Relaxed structures from a DFT study of these cases:
- bis(cyclopentadienyl)ruthenium adsorbed on Mo(110), with half a layer of O in threefold hollows (2×1)
- the reaction RuCp2 → C10H9Ru* + H* (by C-H scission, with the H going to the surface's O; RuCp2 = bis(cyclopentadienyl)ruthenium) on Mo(110), with half a layer of O in threefold hollows (2×1)
- the reaction RuCp2 → C10H9Ru* + H* (by C-H scission, on the surface's metal atoms; RuCp2 = bis(cyclopentadienyl)ruthenium) on Mo(110), with half a layer of O in threefold hollows (2×1)
- the reaction RuCp2 → Ru(C5H5)* + C5H5* (RuCp2 = bis(cyclopentadienyl)ruthenium) on Mo(110), with half a layer of O in threefold hollows (2×1)

They can include metastable forms and reference structures, such as a clean host or a free molecule. Learned potentials proposed many of the starting structures, and made any amorphous part.

A slab (C10H10Mo64O8Ru), relaxed in r2SCAN+rVV10 with the first 32 atoms held:
93
Lattice="10.8912 0 0 -3.6304 10.2683 0 0 0 27.5" pbc="T T F"
Mo 0.908 1.284 6
Mo 3.63 1.284 6
Mo 6.353 1.284 6
Mo 9.076 1.284 6
Mo 0 3.851 6
Mo 2.723 3.851 6
Mo 5.446 3.851 6
Mo 8.168 3.851 6
Mo -0.908 6.418 6
Mo 1.815 6.418 6
Mo 4.538 6.418 6
Mo 7.261 6.418 6
Mo -1.815 8.985 6
Mo 0.908 8.985 6
Mo 3.63 8.985 6
Mo 6.353 8.985 6
Mo 0 0 8.223
Mo 2.723 0 8.223
Mo 5.446 0 8.223
Mo 8.168 0 8.223
Mo -0.908 2.567 8.223
Mo 1.815 2.567 8.223
Mo 4.538 2.567 8.223
Mo 7.261 2.567 8.223
Mo -1.815 5.134 8.223
Mo 0.908 5.134 8.223
Mo 3.63 5.134 8.223
Mo 6.353 5.134 8.223
Mo -2.723 7.701 8.223
Mo 0 7.701 8.223
Mo 2.723 7.701 8.223
Mo 5.446 7.701 8.223
Mo 3.613 1.302 10.426
Mo 9.057 1.299 10.428
Mo 2.703 3.863 10.426
Mo 8.15 3.864 10.431
Mo 1.796 6.43 10.425
Mo 7.244 6.436 10.44
Mo 0.89 8.999 10.426
Mo 6.34 8.996 10.437
Mo 0.903 1.29 10.483
Mo 6.348 1.291 10.483
Mo -0.007 3.857 10.486
Mo 5.444 3.859 10.484
Mo -0.917 6.429 10.487
Mo 4.536 6.425 10.482
Mo -1.82 8.99 10.489
Mo 3.628 8.99 10.482
Mo 5.343 0.083 12.625
Mo 10.782 0.086 12.621
Mo 4.428 2.647 12.63
Mo 9.877 2.644 12.638
Mo 3.511 5.202 12.619
Mo 8.97 5.208 12.624
Mo 2.607 7.783 12.625
Mo 1.833 2.535 12.698
Mo 7.28 2.538 12.698
Mo 0.928 5.098 12.696
Mo 6.369 5.104 12.699
Mo 0.027 7.671 12.688
Mo 5.459 7.673 12.703
Mo 8.052 7.765 12.678
Mo -0.883 10.243 12.687
Mo 4.557 10.241 12.694
O 1.31 0.906 13.815
O 6.754 0.914 13.815
O 0.394 3.476 13.82
O 5.842 3.477 13.816
O -0.495 6.044 13.815
O 4.911 6.039 13.792
O -1.365 8.638 13.814
O 4.018 8.618 13.809
H -1.954 6.744 15.433
H 7.612 9.106 15.471
C 7.9 6.885 15.695
C 7.188 8.141 15.706
C 7.007 5.876 16.183
C 5.872 7.892 16.217
H 7.232 4.824 16.281
H 5.09 8.626 16.331
C 5.763 6.499 16.501
H 4.881 5.995 16.864
Ru 7.334 7.365 17.741
H -0.809 7.438 18.725
H -2.215 9.737 18.789
C -1.829 7.547 19.058
C -2.574 8.766 19.092
C 8.216 6.5 19.533
H 8.486 5.459 19.626
C 7.011 8.472 19.588
H 6.212 9.183 19.732
C 6.948 7.071 19.86
H 6.093 6.538 20.247

A slab (C10H10Mo64O8Ru), relaxed in r2SCAN+rVV10 with the first 32 atoms held:
93
Lattice="10.8912 0 0 -3.6304 10.2683 0 0 0 27.5" pbc="T T F"
Mo 0.908 1.284 6
Mo 3.63 1.284 6
Mo 6.353 1.284 6
Mo 9.076 1.284 6
Mo 0 3.851 6
Mo 2.723 3.851 6
Mo 5.446 3.851 6
Mo 8.168 3.851 6
Mo -0.908 6.418 6
Mo 1.815 6.418 6
Mo 4.538 6.418 6
Mo 7.261 6.418 6
Mo -1.815 8.985 6
Mo 0.908 8.985 6
Mo 3.63 8.985 6
Mo 6.353 8.985 6
Mo 0 0 8.223
Mo 2.723 0 8.223
Mo 5.446 0 8.223
Mo 8.168 0 8.223
Mo -0.908 2.567 8.223
Mo 1.815 2.567 8.223
Mo 4.538 2.567 8.223
Mo 7.261 2.567 8.223
Mo -1.815 5.134 8.223
Mo 0.908 5.134 8.223
Mo 3.63 5.134 8.223
Mo 6.353 5.134 8.223
Mo -2.723 7.701 8.223
Mo 0 7.701 8.223
Mo 2.723 7.701 8.223
Mo 5.446 7.701 8.223
Mo 3.613 1.302 10.44
Mo 9.057 1.296 10.425
Mo 2.709 3.862 10.437
Mo 8.15 3.865 10.426
Mo 1.796 6.433 10.428
Mo 7.243 6.436 10.426
Mo 0.888 8.999 10.432
Mo 6.332 8.997 10.426
Mo 0.905 1.292 10.482
Mo 6.343 1.295 10.488
Mo -0.004 3.857 10.482
Mo 5.439 3.856 10.49
Mo -0.913 6.426 10.483
Mo 4.532 6.425 10.483
Mo -1.817 8.994 10.484
Mo 3.622 8.993 10.486
Mo 5.338 0.075 12.625
Mo 10.771 0.068 12.619
Mo 9.866 2.65 12.625
Mo 3.519 5.222 12.621
Mo 8.972 5.217 12.625
Mo 2.614 7.778 12.637
Mo 8.057 7.782 12.63
Mo 1.827 2.54 12.703
Mo 7.286 2.537 12.688
Mo 4.42 2.632 12.677
Mo 0.925 5.107 12.695
Mo 6.376 5.11 12.688
Mo 0.018 7.672 12.698
Mo 5.461 7.669 12.699
Mo -0.893 10.238 12.699
Mo 4.557 10.233 12.696
O 1.279 0.905 13.791
O 6.765 0.911 13.815
O 0.386 3.485 13.809
O 5.893 3.504 13.814
O -0.509 6.049 13.815
O 4.938 6.04 13.816
O -1.42 8.612 13.816
O 4.023 8.611 13.819
H 5.305 1.591 15.437
H 3.991 3.958 15.467
C 4.267 1.736 15.694
C 3.561 2.995 15.7
C 3.368 0.732 16.18
C 2.241 2.752 16.206
H 1.462 3.49 16.316
H -0.043 9.948 16.281
C 2.126 1.36 16.493
H 1.24 0.862 16.853
Ru 3.694 2.222 17.738
H 6.437 2.252 18.742
H 5.071 4.576 18.779
C 5.416 2.382 19.067
C 4.692 3.613 19.087
C 4.548 1.352 19.541
H 4.799 0.308 19.643
C 3.377 3.345 19.575
H 2.589 4.07 19.707
C 3.287 1.947 19.855
H 2.42 1.431 20.237

A slab (C10H10Mo64O8Ru), relaxed in r2SCAN+rVV10 with the first 32 atoms held:
93
Lattice="10.8912 0 0 -3.6304 10.2683 0 0 0 27.5" pbc="T T F"
Mo 0.908 1.284 6
Mo 3.63 1.284 6
Mo 6.353 1.284 6
Mo 9.076 1.284 6
Mo 0 3.851 6
Mo 2.723 3.851 6
Mo 5.446 3.851 6
Mo 8.168 3.851 6
Mo -0.908 6.418 6
Mo 1.815 6.418 6
Mo 4.538 6.418 6
Mo 7.261 6.418 6
Mo -1.815 8.985 6
Mo 0.908 8.985 6
Mo 3.63 8.985 6
Mo 6.353 8.985 6
Mo 0 0 8.223
Mo 2.723 0 8.223
Mo 5.446 0 8.223
Mo 8.168 0 8.223
Mo -0.908 2.567 8.223
Mo 1.815 2.567 8.223
Mo 4.538 2.567 8.223
Mo 7.261 2.567 8.223
Mo -1.815 5.134 8.223
Mo 0.908 5.134 8.223
Mo 3.63 5.134 8.223
Mo 6.353 5.134 8.223
Mo -2.723 7.701 8.223
Mo 0 7.701 8.223
Mo 2.723 7.701 8.223
Mo 5.446 7.701 8.223
Mo 3.61 1.298 10.428
Mo 9.058 1.297 10.429
Mo 2.703 3.864 10.427
Mo 8.15 3.867 10.435
Mo 1.797 6.432 10.427
Mo 7.245 6.43 10.437
Mo 0.89 9.003 10.427
Mo 6.335 8.999 10.43
Mo 0.9 1.292 10.485
Mo 6.349 1.292 10.483
Mo -0.01 3.862 10.487
Mo 5.441 3.859 10.483
Mo -0.915 6.425 10.487
Mo 4.535 6.424 10.483
Mo -1.822 8.992 10.485
Mo 3.625 8.993 10.483
Mo 5.338 0.084 12.63
Mo 10.783 0.08 12.634
Mo 4.421 2.643 12.627
Mo 9.874 2.646 12.63
Mo 3.515 5.215 12.628
Mo 2.616 7.784 12.626
Mo 8.058 7.786 12.635
Mo 1.831 2.537 12.699
Mo 7.271 2.536 12.688
Mo 0.932 5.102 12.692
Mo 6.369 5.109 12.701
Mo 8.962 5.201 12.659
Mo 0.023 7.679 12.687
Mo 5.462 7.674 12.696
Mo -0.889 10.244 12.696
Mo 4.558 10.24 12.698
O 1.302 0.912 13.819
O 6.755 0.914 13.815
O 0.397 3.482 13.818
O 5.832 3.465 13.81
O -0.485 6.065 13.797
O 4.922 6.052 13.813
O -1.406 8.621 13.81
O 4.028 8.616 13.814
H 6.513 5.288 15.35
H 8.281 3.27 15.707
C 7.545 5.394 15.651
C 8.47 4.318 15.892
H 7.735 7.6 16.037
C 8.169 6.612 16.085
C -1.236 4.878 16.457
C -1.42 6.289 16.568
H -0.343 4.331 16.717
H -0.691 6.995 16.934
Ru 7.972 5.271 17.786
H 5.208 4.722 18.537
H 7.032 2.804 19.037
C 6.184 4.875 18.97
C 7.153 3.858 19.231
H 6.255 7.089 19.295
C 6.742 6.129 19.365
C 8.31 4.484 19.786
C 8.057 5.888 19.87
H 9.217 3.985 20.09
H -2.153 6.633 20.249

A slab (C10H10Mo64O8Ru), relaxed in r2SCAN+rVV10 with the first 32 atoms held:
93
Lattice="10.8912 0 0 -3.6304 10.2683 0 0 0 27.5" pbc="T T F"
Mo 0.908 1.284 6
Mo 3.63 1.284 6
Mo 6.353 1.284 6
Mo 9.076 1.284 6
Mo 0 3.851 6
Mo 2.723 3.851 6
Mo 5.446 3.851 6
Mo 8.168 3.851 6
Mo -0.908 6.418 6
Mo 1.815 6.418 6
Mo 4.538 6.418 6
Mo 7.261 6.418 6
Mo -1.815 8.985 6
Mo 0.908 8.985 6
Mo 3.63 8.985 6
Mo 6.353 8.985 6
Mo 0 0 8.223
Mo 2.723 0 8.223
Mo 5.446 0 8.223
Mo 8.168 0 8.223
Mo -0.908 2.567 8.223
Mo 1.815 2.567 8.223
Mo 4.538 2.567 8.223
Mo 7.261 2.567 8.223
Mo -1.815 5.134 8.223
Mo 0.908 5.134 8.223
Mo 3.63 5.134 8.223
Mo 6.353 5.134 8.223
Mo -2.723 7.701 8.223
Mo 0 7.701 8.223
Mo 2.723 7.701 8.223
Mo 5.446 7.701 8.223
Mo 3.609 1.295 10.425
Mo 9.057 1.299 10.435
Mo 2.704 3.865 10.427
Mo 8.151 3.865 10.437
Mo 1.797 6.433 10.426
Mo 7.244 6.431 10.433
Mo 0.888 9.001 10.427
Mo 6.334 8.999 10.431
Mo 0.899 1.292 10.486
Mo 6.35 1.292 10.484
Mo -0.008 3.859 10.487
Mo 5.442 3.858 10.481
Mo -0.916 6.424 10.487
Mo 4.534 6.425 10.484
Mo -1.822 8.993 10.484
Mo 3.626 8.993 10.484
Mo 5.33 0.079 12.626
Mo 10.781 0.077 12.635
Mo 4.418 2.637 12.62
Mo 9.873 2.646 12.643
Mo 3.52 5.22 12.627
Mo 8.965 5.212 12.647
Mo 2.618 7.782 12.628
Mo 8.059 7.786 12.631
Mo 1.836 2.533 12.693
Mo 7.277 2.54 12.706
Mo 0.933 5.108 12.688
Mo 6.369 5.105 12.698
Mo 0.021 7.679 12.691
Mo 5.466 7.672 12.7
Mo -0.893 10.238 12.698
Mo 4.554 10.238 12.699
O 1.298 0.915 13.818
O 6.741 0.903 13.813
O 0.418 3.49 13.805
O 5.808 3.474 13.798
O 4.938 6.047 13.818
O -0.487 6.062 13.802
O -1.418 8.612 13.817
O 4.028 8.614 13.815
H 7.278 2.383 15.701
H 6.752 5.03 15.784
C 7.998 3.165 15.891
C 7.72 4.573 15.937
H 9.912 2.04 16.232
C 9.387 2.983 16.196
C 8.936 5.25 16.274
C -0.931 4.269 16.429
H -1.828 6.318 16.364
H 0.106 4.467 16.65
Ru 8.394 3.907 17.899
H 6.507 2.091 19.196
H 5.952 4.727 19.279
C 7.21 2.88 19.416
C 6.916 4.276 19.459
C 8.598 2.711 19.707
H 9.127 1.772 19.752
C 8.122 4.972 19.778
C 9.162 4.004 19.933
H 8.229 6.04 19.886
H -0.7 4.213 20.178

A slab (C10H10Mo64O8Ru), relaxed in r2SCAN+rVV10 with the first 32 atoms held:
93
Lattice="10.8912 0 0 -3.6304 10.2683 0 0 0 27.5" pbc="T T F"
Mo 0.908 1.284 6
Mo 3.63 1.284 6
Mo 6.353 1.284 6
Mo 9.076 1.284 6
Mo 0 3.851 6
Mo 2.723 3.851 6
Mo 5.446 3.851 6
Mo 8.168 3.851 6
Mo -0.908 6.418 6
Mo 1.815 6.418 6
Mo 4.538 6.418 6
Mo 7.261 6.418 6
Mo -1.815 8.985 6
Mo 0.908 8.985 6
Mo 3.63 8.985 6
Mo 6.353 8.985 6
Mo 0 0 8.223
Mo 2.723 0 8.223
Mo 5.446 0 8.223
Mo 8.168 0 8.223
Mo -0.908 2.567 8.223
Mo 1.815 2.567 8.223
Mo 4.538 2.567 8.223
Mo 7.261 2.567 8.223
Mo -1.815 5.134 8.223
Mo 0.908 5.134 8.223
Mo 3.63 5.134 8.223
Mo 6.353 5.134 8.223
Mo -2.723 7.701 8.223
Mo 0 7.701 8.223
Mo 2.723 7.701 8.223
Mo 5.446 7.701 8.223
Mo 3.611 1.297 10.431
Mo 9.057 1.298 10.431
Mo 2.703 3.865 10.431
Mo 8.15 3.863 10.43
Mo 1.795 6.432 10.431
Mo 7.243 6.432 10.429
Mo 0.888 8.999 10.431
Mo 6.335 9 10.43
Mo 0.902 1.291 10.485
Mo 6.347 1.291 10.485
Mo -0.005 3.858 10.486
Mo 5.441 3.858 10.483
Mo -0.913 6.426 10.484
Mo 4.533 6.426 10.481
Mo -1.821 8.992 10.486
Mo 3.625 8.993 10.483
Mo 5.336 0.08 12.633
Mo 10.781 0.081 12.632
Mo 4.427 2.646 12.628
Mo 9.874 2.646 12.634
Mo 3.519 5.215 12.629
Mo 8.968 5.213 12.628
Mo 2.612 7.784 12.63
Mo 8.058 7.781 12.633
Mo 1.834 2.538 12.702
Mo 7.281 2.536 12.699
Mo 0.926 5.105 12.703
Mo 6.372 5.103 12.693
Mo 0.019 7.671 12.701
Mo 5.462 7.672 12.691
Mo -0.889 10.239 12.7
Mo 4.555 10.239 12.698
O 1.303 0.914 13.813
O 6.749 0.914 13.815
O 0.395 3.481 13.814
O 5.844 3.479 13.813
O -0.515 6.048 13.815
O 4.939 6.052 13.802
O -1.418 8.617 13.812
O 4.026 8.615 13.814
H 7.45 6.132 15.405
H 5.96 8.399 15.527
H 4.452 4.147 15.687
H 2.986 6.424 15.74
C 7.171 6.669 16.303
C 6.393 7.868 16.363
C 4.144 4.689 16.568
C 3.376 5.895 16.598
Ru 5.348 6.288 17.426
C 7.522 6.301 17.637
C 6.266 8.241 17.736
C 4.478 4.346 17.913
H 8.111 5.443 17.921
C 3.235 6.295 17.962
H 5.737 9.104 18.109
H 5.055 3.488 18.221
H 2.705 7.167 18.314
C 6.962 7.272 18.522
C 3.919 5.339 18.774
H 7.048 7.273 19.598
H 3.999 5.363 19.85

A slab (C10H10Mo64O8Ru), relaxed in r2SCAN+rVV10 with the first 32 atoms held:
93
Lattice="10.8912 0 0 -3.6304 10.2683 0 0 0 27.5" pbc="T T F"
Mo 0.908 1.284 6
Mo 3.63 1.284 6
Mo 6.353 1.284 6
Mo 9.076 1.284 6
Mo 0 3.851 6
Mo 2.723 3.851 6
Mo 5.446 3.851 6
Mo 8.168 3.851 6
Mo -0.908 6.418 6
Mo 1.815 6.418 6
Mo 4.538 6.418 6
Mo 7.261 6.418 6
Mo -1.815 8.985 6
Mo 0.908 8.985 6
Mo 3.63 8.985 6
Mo 6.353 8.985 6
Mo 0 0 8.223
Mo 2.723 0 8.223
Mo 5.446 0 8.223
Mo 8.168 0 8.223
Mo -0.908 2.567 8.223
Mo 1.815 2.567 8.223
Mo 4.538 2.567 8.223
Mo 7.261 2.567 8.223
Mo -1.815 5.134 8.223
Mo 0.908 5.134 8.223
Mo 3.63 5.134 8.223
Mo 6.353 5.134 8.223
Mo -2.723 7.701 8.223
Mo 0 7.701 8.223
Mo 2.723 7.701 8.223
Mo 5.446 7.701 8.223
Mo 3.607 1.304 10.418
Mo 9.054 1.302 10.409
Mo 8.149 3.863 10.41
Mo 7.243 6.428 10.409
Mo 6.337 9.005 10.41
Mo 0.903 1.291 10.473
Mo 6.343 1.297 10.471
Mo -0.014 3.854 10.466
Mo 2.702 3.878 10.459
Mo 5.427 3.863 10.484
Mo -0.899 6.416 10.486
Mo 1.817 6.424 10.494
Mo 4.511 6.445 10.518
Mo -1.819 8.992 10.468
Mo 0.915 8.985 10.455
Mo 3.629 9.005 10.482
Mo 5.326 0.113 12.596
Mo 10.791 0.081 12.611
Mo 9.861 2.639 12.588
Mo 4.425 2.656 12.621
Mo 8.958 5.2 12.61
Mo 8.049 7.775 12.592
Mo 1.831 2.531 12.683
Mo 7.271 2.536 12.68
Mo 6.378 5.098 12.671
Mo -0.022 7.637 12.683
Mo 5.481 7.675 12.662
Mo -0.895 10.229 12.679
Mo 4.554 10.24 12.651
Mo 0.906 5.088 12.756
Mo 3.533 5.254 12.791
Mo 2.615 7.734 12.886
O 1.307 0.906 13.802
O 6.768 0.913 13.79
O 0.339 3.411 13.801
O 5.834 3.469 13.816
O -0.59 6.017 13.842
O -1.446 8.61 13.785
O 4.222 8.67 13.848
O 5.103 6.082 13.863
H 1.864 8.961 14.397
Ru 2.144 6.19 14.978
H 4.219 4.08 15.307
C 1.905 8.316 15.341
H 1.648 3.244 15.54
H -0.357 8.145 15.627
C 3.415 4.591 15.817
C 2.074 4.135 15.97
C 0.592 8.461 16.027
H 3.922 9.049 16.06
C 2.872 8.938 16.274
C 3.558 5.803 16.564
H 4.46 6.386 16.655
C 1.384 5.052 16.805
H 0.337 5.007 17.064
C 2.295 6.068 17.183
C 0.799 9.062 17.231
C 2.204 9.366 17.376
H 2.063 6.931 17.784
H 0.033 9.282 17.962
H 2.65 9.855 18.232

A slab (C10H10Mo64O8Ru), relaxed in r2SCAN+rVV10 with the first 32 atoms held:
93
Lattice="10.8912 0 0 -3.6304 10.2683 0 0 0 27.5" pbc="T T F"
Mo 0.908 1.284 6
Mo 3.63 1.284 6
Mo 6.353 1.284 6
Mo 9.076 1.284 6
Mo 0 3.851 6
Mo 2.723 3.851 6
Mo 5.446 3.851 6
Mo 8.168 3.851 6
Mo -0.908 6.418 6
Mo 1.815 6.418 6
Mo 4.538 6.418 6
Mo 7.261 6.418 6
Mo -1.815 8.985 6
Mo 0.908 8.985 6
Mo 3.63 8.985 6
Mo 6.353 8.985 6
Mo 0 0 8.223
Mo 2.723 0 8.223
Mo 5.446 0 8.223
Mo 8.168 0 8.223
Mo -0.908 2.567 8.223
Mo 1.815 2.567 8.223
Mo 4.538 2.567 8.223
Mo 7.261 2.567 8.223
Mo -1.815 5.134 8.223
Mo 0.908 5.134 8.223
Mo 3.63 5.134 8.223
Mo 6.353 5.134 8.223
Mo -2.723 7.701 8.223
Mo 0 7.701 8.223
Mo 2.723 7.701 8.223
Mo 5.446 7.701 8.223
Mo 9.055 1.299 10.408
Mo 8.15 3.868 10.415
Mo 1.803 6.429 10.433
Mo 7.245 6.439 10.413
Mo 0.892 9.002 10.435
Mo 6.331 8.998 10.401
Mo 0.895 1.288 10.461
Mo 3.614 1.308 10.467
Mo 6.335 1.3 10.496
Mo 0 3.853 10.478
Mo 2.718 3.85 10.471
Mo 5.437 3.862 10.507
Mo -0.911 6.427 10.48
Mo 4.531 6.424 10.476
Mo -1.82 8.989 10.467
Mo 3.619 8.992 10.478
Mo 10.765 0.087 12.573
Mo 9.861 2.651 12.61
Mo 8.966 5.219 12.619
Mo 2.614 7.789 12.629
Mo 8.068 7.802 12.606
Mo 5.351 0.071 12.667
Mo 7.275 2.543 12.675
Mo 1.809 2.569 12.747
Mo 0.894 5.123 12.691
Mo 6.38 5.105 12.663
Mo 3.505 5.2 12.66
Mo 0.02 7.682 12.7
Mo 5.47 7.686 12.661
Mo -0.935 10.24 12.687
Mo 4.54 10.24 12.676
Mo 4.412 2.646 12.828
O 1.222 0.846 13.795
H 4.134 0.853 13.826
O 6.809 0.912 13.835
O 0.331 3.503 13.809
O -0.524 6.062 13.814
O 5.036 6.096 13.796
O -1.426 8.594 13.819
O 4.033 8.603 13.806
O 5.997 3.534 13.864
C 3.233 3.22 14.635
H 3.542 5.477 14.987
C 3.043 4.549 15.244
H 2.518 1.252 15.506
C 2.573 2.321 15.597
H 6.634 1.986 15.931
H 6.723 4.654 16.302
C 2.264 4.439 16.434
C 1.973 3.067 16.646
Ru 4.149 3.329 16.635
C 6.188 2.529 16.75
C 6.226 3.943 16.943
H 1.975 5.262 17.07
H 1.411 2.654 17.469
C 5.402 1.959 17.793
H 5.182 0.91 17.918
C 5.463 4.249 18.11
H 5.299 5.233 18.521
C 4.948 3.022 18.633
H 4.324 2.918 19.508

A slab (C10H10Mo64O8Ru), relaxed in r2SCAN+rVV10 with the first 32 atoms held:
93
Lattice="10.8912 0 0 -3.6304 10.2683 0 0 0 27.5" pbc="T T F"
Mo 0.908 1.284 6
Mo 3.63 1.284 6
Mo 6.353 1.284 6
Mo 9.076 1.284 6
Mo 0 3.851 6
Mo 2.723 3.851 6
Mo 5.446 3.851 6
Mo 8.168 3.851 6
Mo -0.908 6.418 6
Mo 1.815 6.418 6
Mo 4.538 6.418 6
Mo 7.261 6.418 6
Mo -1.815 8.985 6
Mo 0.908 8.985 6
Mo 3.63 8.985 6
Mo 6.353 8.985 6
Mo 0 0 8.223
Mo 2.723 0 8.223
Mo 5.446 0 8.223
Mo 8.168 0 8.223
Mo -0.908 2.567 8.223
Mo 1.815 2.567 8.223
Mo 4.538 2.567 8.223
Mo 7.261 2.567 8.223
Mo -1.815 5.134 8.223
Mo 0.908 5.134 8.223
Mo 3.63 5.134 8.223
Mo 6.353 5.134 8.223
Mo -2.723 7.701 8.223
Mo 0 7.701 8.223
Mo 2.723 7.701 8.223
Mo 5.446 7.701 8.223
Mo 3.615 1.298 10.416
Mo 9.055 1.305 10.414
Mo 5.414 3.856 10.448
Mo 8.142 3.869 10.429
Mo 0.908 8.996 10.425
Mo 6.348 9.003 10.423
Mo 0.903 1.297 10.474
Mo 6.346 1.287 10.475
Mo -0.025 3.856 10.464
Mo 2.702 3.876 10.455
Mo -0.912 6.429 10.493
Mo 1.82 6.419 10.461
Mo 4.527 6.416 10.502
Mo 7.251 6.44 10.456
Mo -1.808 9.01 10.462
Mo 3.63 8.991 10.474
Mo 5.359 0.058 12.626
Mo 10.805 0.073 12.614
Mo 4.408 2.638 12.596
Mo 9.85 2.685 12.595
Mo -0.005 7.682 12.645
Mo 1.8 2.522 12.685
Mo 7.259 2.519 12.686
Mo 6.346 5.045 12.666
Mo 0.931 5.116 12.706
Mo 8.939 5.218 12.725
Mo 5.473 7.695 12.683
Mo 2.634 7.771 12.695
Mo 8.071 7.796 12.695
Mo 4.576 10.244 12.665
Mo -0.873 10.255 12.663
Mo 3.509 5.163 12.792
O 1.307 0.897 13.805
O 6.745 0.888 13.802
O 0.348 3.405 13.823
O 5.802 3.404 13.808
O -0.469 6.066 13.813
O -1.321 8.677 13.816
O 4.14 8.682 13.826
O 5.152 6.086 13.921
Ru 7.109 6.419 14.653
H 1.171 5.064 14.829
C 2.196 5.454 14.775
H 1.682 7.657 14.989
C 2.362 6.835 15.22
H 3.17 3.593 15.589
C 3.102 4.671 15.597
H -1.13 7.33 15.6
H 9.155 4.732 15.942
C -2.064 6.95 15.968
C 8.503 5.567 16.151
C 3.317 6.859 16.215
C 7.73 7.734 16.415
H 7.675 8.812 16.392
C 3.755 5.529 16.456
C 7.192 5.501 16.689
H 3.664 7.751 16.718
C 6.715 6.845 16.837
H 6.643 4.596 16.899
H 4.47 5.229 17.207
H 5.741 7.134 17.192

A slab (C10H10Mo64O8Ru), relaxed in r2SCAN+rVV10 with the first 32 atoms held:
93
Lattice="10.8912 0 0 -3.6304 10.2683 0 0 0 27.5" pbc="T T F"
Mo 0.908 1.284 6
Mo 3.63 1.284 6
Mo 6.353 1.284 6
Mo 9.076 1.284 6
Mo 0 3.851 6
Mo 2.723 3.851 6
Mo 5.446 3.851 6
Mo 8.168 3.851 6
Mo -0.908 6.418 6
Mo 1.815 6.418 6
Mo 4.538 6.418 6
Mo 7.261 6.418 6
Mo -1.815 8.985 6
Mo 0.908 8.985 6
Mo 3.63 8.985 6
Mo 6.353 8.985 6
Mo 0 0 8.223
Mo 2.723 0 8.223
Mo 5.446 0 8.223
Mo 8.168 0 8.223
Mo -0.908 2.567 8.223
Mo 1.815 2.567 8.223
Mo 4.538 2.567 8.223
Mo 7.261 2.567 8.223
Mo -1.815 5.134 8.223
Mo 0.908 5.134 8.223
Mo 3.63 5.134 8.223
Mo 6.353 5.134 8.223
Mo -2.723 7.701 8.223
Mo 0 7.701 8.223
Mo 2.723 7.701 8.223
Mo 5.446 7.701 8.223
Mo 9.053 1.293 10.393
Mo 8.157 3.871 10.423
Mo 7.246 6.441 10.406
Mo 0.894 8.985 10.428
Mo 6.338 9.007 10.409
Mo 0.907 1.294 10.468
Mo 3.624 1.31 10.455
Mo 6.329 1.307 10.483
Mo 0.001 3.845 10.451
Mo 2.723 3.865 10.483
Mo 5.435 3.879 10.503
Mo -0.907 6.411 10.48
Mo 1.81 6.433 10.468
Mo 4.525 6.442 10.51
Mo -1.813 8.993 10.463
Mo 3.631 9.004 10.463
Mo 5.344 0.036 12.595
Mo 10.755 0.072 12.586
Mo 9.857 2.617 12.584
Mo 8.971 5.253 12.601
Mo 8.081 7.76 12.604
Mo 1.795 2.511 12.686
Mo 7.295 2.515 12.658
Mo 0.907 5.081 12.708
Mo 6.392 5.122 12.667
Mo 0.015 7.663 12.709
Mo 5.464 7.676 12.664
Mo 2.626 7.787 12.704
Mo -0.894 10.21 12.665
Mo 4.544 10.231 12.664
Mo 4.396 2.714 12.827
Mo 3.495 5.176 12.822
O 1.269 0.832 13.774
O 6.718 0.888 13.802
O 0.32 3.425 13.786
O -1.449 8.6 13.811
O 4.115 8.641 13.841
O 6.074 3.493 13.856
O -0.416 6.006 13.93
O 5.097 6.118 13.862
C 3.763 3.964 14.861
Ru 1.411 6.669 14.913
C 3.514 2.562 15.084
H 4.738 4.357 15.105
H 4.321 1.842 15.222
H 2.468 9.448 15.255
C 2.59 4.705 15.423
H -0.216 9.101 15.521
C 2.26 2.434 15.777
C 1.966 8.645 15.769
C 0.561 8.482 15.938
C 1.733 3.673 15.997
H 1.819 1.496 16.077
H 3.046 5.383 16.136
H 0.784 3.865 16.481
C 2.62 7.603 16.486
H 3.689 7.471 16.554
C 0.345 7.36 16.792
C 1.599 6.833 17.149
H -0.617 6.953 17.064
H 1.757 5.959 17.763
